compound & space group & case & functional & remark & result \\
\hline
ZrGeO4 & P4/nbm & - & WC & doubtful & directionally averaged hole effective mass (harmonic mean) 2.496 mₑ \\
Hg3Se2Te & P3m1 & - & GGA-PBEsol & - & calculated band gap 0.0 eV \\
ZrPdSi2 & P21/m & at 6 GPa & GGA-PBEsol & - & D(E) averaged from about 0.2 eV below to about 0.2 eV above EF 0.270 states/eV per atom \\
ZrC (zirconium carbide) & P6₃/mmc & - & r2SCAN meta-GGA & without LO-TO splitting & top zone-centre optical mode 615 cm^-1 \\
Sn₄S₅Te₂Se & - & freestanding sheet & r2SCAN meta-GGA & - & D(E) averaged from about 0.2 eV below to about 0.2 eV above EF 0.113 states/eV per atom \\
Hf₂Pd & I4/mmm & - & GGA-PBEsol & - & D(E) averaged from about 0.2 eV below to about 0.2 eV above EF 0.600 states/eV per atom; mean carrier speed at the Fermi energy 4.796 10⁵ m/s \\
CdSiCS & P3m1 & uniaxial ε_[0001] = -1.5%, ε⊥ = 0 & GGA-PBEsol & - & lowest optical phonon frequency at Γ (imaginary shown as negative) 74.59 cm^-1 \\
In₃GaAlSb₅ & Cm & - & GGA-PBE & without LO-TO splitting & top zone-centre optical mode 292 cm^-1 \\
YZr2Ni3Al3 & Imm2 & +2.4% biaxial strain in the (001) plane & GGA-PBE & - & cell volume per atom 17 Å³/atom \\
Pb₃ZrTi₂O₉ & Cmm2 & - & GGA-PBE & - & directionally averaged hole effective mass (harmonic mean) 0.591 mₑ \\
SnSe (tin monoselenide) & - & freestanding sheet & PET-MAD-S 1.6 (machine-learned potential) & - & lowest optical phonon frequency at Γ (imaginary shown as negative) 159.1 cm^-1 \\
Ag₅AuSn₂ & Pmm2 & - & PET-OMat-S (machine-learned potential) & - & lowest optical phonon frequency at Γ (imaginary shown as negative) 34.37 cm^-1 \\
BaSrNb₂O₆ & P4/mmm & +3% (100) biaxial strain & GGA-PBE & - & D(E) averaged from about 0.2 eV below to about 0.2 eV above EF 0.281 states/eV per atom; mean in-plane stress (negative in compression) 9.669 GPa \\
NbC (niobium monocarbide) & P6̄m2 & same cell size and shape as NbN & GGA-PBE & - & ⟨dNN⟩ 2.235 Å; avg. NN distance at the C site (6 neighbors) 2.235 Å \\
InScO3 & P63/mmc & - & GGA-PBE & - & total (electronic + ionic) dielectric constant 17 \\
Ba₃Fe₂WO₉ & P6₃mc & - & PBE+U & - & a-axis lattice constant 5.828 Å; lattice parameter c 14.33 Å \\